Simulation summary

r²SCAN+rVV10 run on La6As3PS2 (space group #12) finished: Fermi-level DOS projected onto La 5d orbitals (per eV per La atom) = 0.46, Fermi-level DOS projected onto La 4f orbitals (per eV per La atom) = 0.070, Fermi-level DOS projected onto As 4s orbitals (per eV per As atom) = 0.001, Fermi-level DOS projected onto As 4p orbitals (per eV per As atom) = 0.071, Fermi-level DOS projected onto P 3p orbitals (per eV per P atom) = 0.068, Fermi-level DOS projected onto S 3p orbitals (per eV per S atom) = 0.043
r2SCAN run on Pd9Ge2Bi (space group #123) finished: Fermi-level DOS projected onto Pd 4d orbitals (per eV per Pd atom) = 0.19, Fermi-level DOS projected onto Ge 4s orbitals (per eV per Ge atom) = 0.018, Fermi-level DOS projected onto Ge 4p orbitals (per eV per Ge atom) = 0.26, Fermi-level DOS projected onto Bi 6s orbitals (per eV per Bi atom) = 0.031, Fermi-level DOS projected onto Bi 6p orbitals (per eV per Bi atom) = 0.47
r2SCAN run on Cu12As4S13 tennantite finished: Fermi-level DOS projected onto Cu 3d orbitals (per eV per Cu atom) = 0.69, Fermi-level DOS projected onto As 4s orbitals (per eV per As atom) = 0.010, Fermi-level DOS projected onto As 4p orbitals (per eV per As atom) = 0.13, Fermi-level DOS projected onto S 3p orbitals (per eV per S atom) = 0.59
r2SCAN run on InNi2La2 (space group #55) finished: Fermi-level DOS projected onto La 5d orbitals (per eV per La atom) = 0.59, Fermi-level DOS projected onto La 4f orbitals (per eV per La atom) = 0.078, Fermi-level DOS projected onto Ni 3d orbitals (per eV per Ni atom) = 0.37, Fermi-level DOS projected onto In 5s orbitals (per eV per In atom) = 0.036, Fermi-level DOS projected onto In 5p orbitals (per eV per In atom) = 0.56
r2SCAN run on Mg24Er5 (space group #217) finished: Fermi-level DOS projected onto Er 5d orbitals (per eV per Er atom) = 1.66
r2SCAN run on Ru3ZrHf2 (space group #123) finished: Fermi-level DOS projected onto Hf 5d orbitals (per eV per Hf atom) = 0.17, Fermi-level DOS projected onto Zr 4d orbitals (per eV per Zr atom) = 0.25, Fermi-level DOS projected onto Ru 4d orbitals (per eV per Ru atom) = 0.12
r2SCAN run on ordered Ba0.5Sr0.5MgGe (space group #99) finished: Fermi-level DOS projected onto Ba 5d orbitals (per eV per Ba atom) = 0.064, Fermi-level DOS projected onto Sr 4d orbitals (per eV per Sr atom) = 0.040, Fermi-level DOS projected onto Ge 4s orbitals (per eV per Ge atom) = 0.00, Fermi-level DOS projected onto Ge 4p orbitals (per eV per Ge atom) = 0.090
r2SCAN run on Zn3NiLa (space group #63) finished: Fermi-level DOS projected onto La 5d orbitals (per eV per La atom) = 1.01, Fermi-level DOS projected onto La 4f orbitals (per eV per La atom) = 0.11, Fermi-level DOS projected onto Ni 3d orbitals (per eV per Ni atom) = 0.51, Fermi-level DOS projected onto Zn 3d orbitals (per eV per Zn atom) = 0.009
r2SCAN run on Pt6TiSb (space group #123) finished: Fermi-level DOS projected onto Ti 3d orbitals (per eV per Ti atom) = 1.00, Fermi-level DOS projected onto Pt 5d orbitals (per eV per Pt atom) = 0.51, Fermi-level DOS projected onto Sb 5s orbitals (per eV per Sb atom) = 0.032, Fermi-level DOS projected onto Sb 5p orbitals (per eV per Sb atom) = 0.85
r2SCAN run on Ni2CaAs2 (space group #139) finished: Fermi-level DOS projected onto Ca 3d orbitals (per eV per Ca atom) = 0.25, Fermi-level DOS projected onto Ni 3d orbitals (per eV per Ni atom) = 0.61, Fermi-level DOS projected onto As 4s orbitals (per eV per As atom) = 0.033, Fermi-level DOS projected onto As 4p orbitals (per eV per As atom) = 0.30
r2SCAN run on AgPt6Pd (space group #38) finished: Fermi-level DOS projected onto Pd 4d orbitals (per eV per Pd atom) = 1.41, Fermi-level DOS projected onto Pt 5d orbitals (per eV per Pt atom) = 1.59, Fermi-level DOS projected onto Ag 4d orbitals (per eV per Ag atom) = 0.14
r2SCAN run on Ga2Ni3Tm (space group #191) finished: Fermi-level DOS projected onto Tm 5d orbitals (per eV per Tm atom) = 0.45, Fermi-level DOS projected onto Ni 3d orbitals (per eV per Ni atom) = 0.41, Fermi-level DOS projected onto Ga 4s orbitals (per eV per Ga atom) = 0.023, Fermi-level DOS projected onto Ga 4p orbitals (per eV per Ga atom) = 0.30
r2SCAN run on Zn5Ba (space group #63) finished: Fermi-level DOS projected onto Ba 5d orbitals (per eV per Ba atom) = 0.79, Fermi-level DOS projected onto Zn 3d orbitals (per eV per Zn atom) = 0.006
r2SCAN run on Zn2Au6Pd (space group #12) finished: Fermi-level DOS projected onto Pd 4d orbitals (per eV per Pd atom) = 0.20, Fermi-level DOS projected onto Au 5d orbitals (per eV per Au atom) = 0.072, Fermi-level DOS projected onto Zn 3d orbitals (per eV per Zn atom) = 0.005
r2SCAN run on RuMnNbTi (space group #99) finished: Fermi-level DOS projected onto Ti 3d orbitals (per eV per Ti atom) = 0.19, Fermi-level DOS projected onto Nb 4d orbitals (per eV per Nb atom) = 0.22, Fermi-level DOS projected onto Mn 3d orbitals (per eV per Mn atom) = 0.23, Fermi-level DOS projected onto Ru 4d orbitals (per eV per Ru atom) = 0.16
r2SCAN run on ordered Zr0.5Ti0.5Ir (space group #63) finished: Fermi-level DOS projected onto Zr 4d orbitals (per eV per Zr atom) = 0.27, Fermi-level DOS projected onto Ti 3d orbitals (per eV per Ti atom) = 0.42, Fermi-level DOS projected onto Ir 5d orbitals (per eV per Ir atom) = 0.29